rev-vdW-DF2 gives an ordered monolayer of the alcohol C18H38O (R-OH → RO* + H*, R = octadecyl, H* on a surface anion) on (1̄11) face of bare monoclinic HfO₂ (coverage 4.58 molecules nm⁻², 2 per surface cell) (remark: this kind of calculation missed its lab check; protons moved, so the layer isn't quite the equation's product) a monolayer thickness (top atom of the uncoated surface to top atom of the molecules, excluding H) of 18.4 Å. HSE06-D3(BJ)//r2SCAN+rVV10 predicts that the reaction SiH4(g) + H* → SiH3* + H2(g) (exchange with a surface group; the molecule's Si atom gives one of its own H atoms to the leaving group, and takes the surface's) at a surface Si atom on H-covered Si(001)-2×1, with one C atom just under the site (2.36 nm² cell) (remark: not checked against measurements) has an adsorption energy before reaction (negative if bound) of -0.30 eV, an energy of the separated products relative to the separated reactants of -0.23 eV, a pre-desorption reaction energy, from separated reactants to adsorbed products of -0.30 eV and an energy cost of desorbing the gaseous product from the surface of 0.06 eV.